DFT results

Within DFT-HSE06, a Ni(Si) center in CN4Si2 [Aea2] is found to have a closest nickel–nitrogen distance, charge state +1 of 1.79 Å, a Ni displacement from the ideal lattice site, charge state +1 of 0.14 Å, a closest nickel–nitrogen distance, charge state 0 of 1.81 Å, a Ni displacement from the ideal lattice site, charge state 0 of 0.14 Å, a closest nickel–nitrogen distance, charge state -1 of 1.83 Å and a Ni displacement from the ideal lattice site, charge state -1 of 0.15 Å.